Calculated properties

compound & symmetry & case & functional & remark & hafnium-177 hyperfine interaction tensor eigenvalue closest to zero [MHz] & ¹⁷⁷Hf principal hyperfine coupling constant (middle by magnitude) [MHz] & hafnium-177 hyperfine interaction tensor eigenvalue farthest from zero [MHz] \\
\hline
HfO$_2$ & Pca2$_1$, orthorhombic & C$_{O}$, charge +3, spin 1/2, on the O site with 4 Hf at a mean 2.18 Å, about C1 symmetry, nucleus: Hf with 6 O at 2.05 to 2.18 Å and 1 C at 2.35 Å, 2.35 Å from the atom with the most spin & HSE06 hybrid DFT & the electron may be partly the host's own; the isotropic part lacks core polarization & -0.74 & 2.32 & 13.6 \\
HfZrO4 & Pc & La on Zr's site, polar orthorhombic phase, Hf and Zr in alternate (001) planes, charge +2, spin 3/2, about C1 symmetry, nucleus: Hf with 7 O at 2.02 to 2.32 Å, 5.11 Å from the atom with the most spin & HSE06 hybrid DFT & a lower, rearranged state exists; the ground state is unsure; the defect's images may have set the spin's place; the isotropic part lacks core polarization & -8.08 & -8.55 & -9.38 \\
hafnon (HfO$_4$Si) & - & nearest-neighbor V$_{Si}$–V$_{O}$ pair, charge -1, spin 1/2, about C1 symmetry, nucleus: Hf with 8 O at 2.05 to 2.27 Å, 2.05 Å from the atom with the most spin & HSE06 hybrid DFT & this charge is never the stable one; the isotropic part lacks core polarization & -3.58 & -11.5 & -11.8 \\
low quartz (O$_2$Si) & - & nearest-neighbor V$_{O}$–Hf$_{Si}$ pair, charge -1, spin 1/2, about C1 symmetry, nucleus: Hf with 3 O at 1.96 to 1.97 Å and 1 Si at 2.62 Å, part of the defect and with the most spin & HSE06 hybrid DFT & hardly checked against measurements for such a metal; a lower, rearranged state exists; the orbital term is left out, and may be large; the isotropic part lacks core polarization & -9.03 & 23.4 & 65.7 \\